Computed values

When a substitutional carbon impurity at the oxygen site neighboring a substitutional silicon impurity at the hafnium site in hafnia (Pca21) (charge -1, spin 1/2, on the O site with 4 Hf at a mean 2.18 Å, about C1 symmetry, nucleus: O with 1 Si at 1.69 Å and 2 Hf at 2.07 to 2.24 Å, 2.64 Å from the atom with the most spin) is calculated with HSE06 (remark: this charge is never the stable one; the electron may be partly the host's own), the isotropic ¹⁷O hyperfine coupling a is -12.6 MHz, the axial ¹⁷O hyperfine coupling b (A∥ = a + 2b) is -4.85 MHz, the quadrupole coupling eQVzz/h of ¹⁷O is 3.46 MHz, the field-gradient asymmetry η is 0.73, the net spin on the atom (in its Voronoi cell) is 0.030 electrons and the net s spin on the atom (in its PAW sphere) is 0.002 electrons.
We ran HSE06 on a substitutional carbon impurity at the oxygen site neighboring a substitutional scandium impurity at the hafnium site in HZO (Pc) (polar orthorhombic phase, Hf and Zr in alternate (001) planes, charge +2, spin 1/2, on the O site with 1 Hf and 2 Zr at a mean 2.11 Å, about C1 symmetry, nucleus: O with 2 Zr at 2.12 to 2.26 Å, 1 Sc at 2.15 Å and 1 Hf at 2.20 Å, 2.68 Å from the atom with the most spin) and found that its isotropic ¹⁷O hyperfine coupling a is -9.66 MHz, its axial ¹⁷O hyperfine coupling b (A∥ = a + 2b) is -2.39 MHz, its quadrupole coupling eQVzz/h of ¹⁷O is -1.37 MHz, its field-gradient asymmetry η is 0.44, its net spin on the atom (in its Voronoi cell) is 0.017 electrons and its net s spin on the atom (in its PAW sphere) is 0.001 electrons.
When a substitutional gold impurity at the aluminum site in α-aluminum oxide (R-3c) (charge +1, spin 1/2, about C1 symmetry, nucleus: O with 3 Al at 1.82 to 1.95 Å and 1 Au at 2.10 Å, 2.1 Å from the atom with the most spin) is calculated with r²SCAN on HSE06 geometries (remark: in a test radical the isotropic part was over 25% off the all-electron value), the isotropic ¹⁷O hyperfine coupling a is -89.9 MHz and the axial ¹⁷O hyperfine coupling b (A∥ = a + 2b) is -36.9 MHz.
When Ca on Y's site in cubic Y2O3 (Ia-3) (charge 0, spin 1/2, on the Y site with 6 O at a mean 2.28 Å, about C1 symmetry, nucleus: O with 3 Y at 2.24 to 2.28 Å and 1 Ca at 2.37 Å, 2.96 Å from the atom with the most spin) is calculated with DD-PBE0 on HSE06 geometries (remark: a lower, rearranged state exists), the isotropic ¹⁷O hyperfine coupling a is -3.03 MHz, the axial ¹⁷O hyperfine coupling b (A∥ = a + 2b) is -4.45 MHz, the quadrupole coupling eQVzz/h of ¹⁷O is 0.91 MHz and the net spin on the atom (in its Voronoi cell) is 0.024 electrons.
When a substitutional nitrogen impurity at the oxygen site neighboring the gallium self-interstitial in beta-gallium(III) oxide (C2/m) (charge +1, spin 1/2, on the O site with 3 Ga at a mean 1.87 Å, about Cs symmetry, nucleus: O with 3 Ga at 1.84 to 1.98 Å, 3.08 Å from the atom with the most spin, mean of 2 alike) is calculated with HSE06 (remark: this charge is never the stable one), the isotropic ¹⁷O hyperfine coupling a is -77.5 MHz, the axial ¹⁷O hyperfine coupling b (A∥ = a + 2b) is -11.8 MHz, the quadrupole coupling eQVzz/h of ¹⁷O is 5.91 MHz, the field-gradient asymmetry η is 0.23, the net spin on the atom (in its Voronoi cell) is 0.077 electrons and the net s spin on the atom (in its PAW sphere) is 0.009 electrons.
When a substitutional tantalum impurity at the zirconium site in m-zirconium dioxide (charge 0, spin 1/2, about C1 symmetry, nucleus: O with 3 Zr at 2.17 to 2.25 Å and 1 Ta at 2.23 Å, 2.23 Å from the atom with the most spin) is calculated with PBEsol on HSE06 geometries, the isotropic ¹⁷O hyperfine coupling a is 2.33 MHz, the axial ¹⁷O hyperfine coupling b (A∥ = a + 2b) is -1.49 MHz, the quadrupole coupling eQVzz/h of ¹⁷O is -1.45 MHz and the net spin on the atom (in its Voronoi cell) is 0.025 electrons.
When a substitutional hafnium impurity at the silicon site neighboring a substitutional tin impurity at the silicon site in alpha-quartz silica (P3221) (charge +1, spin 1/2, about C1 symmetry, nucleus: O with 1 Si at 1.61 Å and 1 Hf at 1.89 Å, 2.54 Å from the atom with the most spin) is calculated with DD-PBE0 on HSE06 geometries, the isotropic ¹⁷O hyperfine coupling a is -7.58 MHz, the axial ¹⁷O hyperfine coupling b (A∥ = a + 2b) is -5.26 MHz, the quadrupole coupling eQVzz/h of ¹⁷O is -2.99 MHz and the net spin on the atom (in its Voronoi cell) is 0.025 electrons.